Computed values

bare W(110) slab, tetrakis(ethylmethylamido)hafnium adsorbed on a full inhibitor layer of trimethoxy(propyl)silane (bound by Si(nPr)(OMe)3 → SiC5H13O2* + CH2O* + ½ H2; 2.0 per nm²), 1.48 nm² cell, gas at 10 Pa
functional: transition-state theory on optB88-vdW//r2SCAN+rVV10
remark: not checked against measurements; with estimated vibrations
log10(θ) at adsorption-desorption equilibrium for the intact molecule, 250 °C, reactions ignored: -5.3